Computed values

zinc blende GaSb (F-43m, cubic), copper replacing gallium, charge -2 by DFT-r2SCAN -> distance between Cu and its 4 nearest Sb neighbours 2.52 Å, longitudinal force constant Φ_L(Cu–Sb) for the 4 Sb atoms nearest to Cu 4.4 eV/Å²